[r2SCAN] D022 TaAl3 (I4/mmm), Ir substituting for Ta, 1 in 9: cell length a = 3.846 Å, unit cell dimension c = 8.408 Å, mean dopant-site bond length (CN = 12) = 2.776 Å, relative change in volume per atom = -0.603 %